Simulation summary

Task: estimate the r²SCAN result for the 60 Ga atoms in amorphous In-Ga-O with In:Ga = 1:5 (defect-free, melt-quenched sample 8) (remark: not checked against measurements; a learned potential made the glass).
Answer: mean Ga 1s core-level binding-energy shift in the initial-state approximation for the 34 sites bonded to 4 O, with respect to the mean of all Ga sites 0.02 eV, mean Ga 1s core-level binding-energy shift in the initial-state approximation for the 23 sites bonded to 5 O, with respect to the mean of all Ga sites 0.00 eV and mean Ga 1s core-level binding-energy shift in the initial-state approximation for the 3 sites bonded to 6 O, with respect to the mean of all Ga sites -0.17 eV